Calculated properties

| Formula | Symmetry | System | measured | Functional | Remark | Result |
|---|---|---|---|---|---|---|
| CoPt3 | Pmmm | substitutional Zn on the Pt site (Zn_Pt) (next to 4 Co and 8 Pt), dopant: Zn, 16.7% | - | PBEsol | - | D(E) averaged from about 0.4 eV below to about 0.4 eV above EF 1.049 states/eV per atom; spin polarization around the Fermi energy -40.07 %; total magnetization of the cell 4.852 μB; maximum spin magnetic moment on a single atom 1.868 μB |
| TaPtZn2 (110) | P4mm | 4.0 Å slab | - | PBEsol | - | computed band gap 0.0 eV |
| Ga5N2As2Sb | R3m | substitutional Si on the As site (Si_As) (site 1 of 2), 1/8 substitution | - | PET-OMat-S (machine-learned potential) | - | energy of substitution 1.0 eV |
| YAgS2 | - | slab model of the (001) surface, with a thickness of about 12 Å, orientation given in the ordered crystal's own axes | - | HSE06 | - | computed band gap 2.8 eV |
| ZrTi2SnS8 | P2/m | neutral S vacancy (site 3 of 4), 24-atom cell, from the pure elements | - | HSE06+D3(BJ) | doubtful: it includes the strain energy of another functional's geometry | formation energy E_f 2.5 eV |
| boron trioxide-II | - | substitutional P on the O site (P_O) (3-fold site), 1/18 substitution | undoped B2O3 (amorphous): optical gap 7.2 eV | DD-r2SCANH | doubtful | computed widest band gap in the vicinity of the Fermi level 4.971 eV |
| Sr3Ga4 | Immm | (010) surface, 7.1 Å film | - | r2SCAN | - | computed band gap 0.0 eV |
| Ag2AuGaF6 | C2/m | neutral interstitial O atom (O_i), 30-atom host supercell | - | PBEsol | - | total magnetization of the cell 2 μB; maximum spin magnetic moment on a single atom 0.531 μB |
| CaRuO3 (calcium ruthenium trioxide) | P6322 | substitutional In on the Ca site (In_Ca), 1/6 substitution | - | SevenNet-l3i5 (machine-learned potential) | - | energy of substitution 3.4 eV |
| Hf3Ta4C7 | P-1 | substitutional Sc on the Hf site (Sc_Hf) (site 2 of 2), 1/6 substitution | - | HSE06 | - | D(E) averaged from about 0.4 eV below to about 0.4 eV above EF 0.216 states/eV per atom |
| Ta5W4Pt (101) | P4/mmm | 12.7 Å slab | - | r2SCAN | - | work function φ 3.9 eV |
| Ca2RuAg3O6 | C2/m | substitutional Hg on the Ag site (Hg_Ag) (3-fold site), 1/9 substitution | - | PBEsol | not the ground state | energy of substitution -0.5 eV |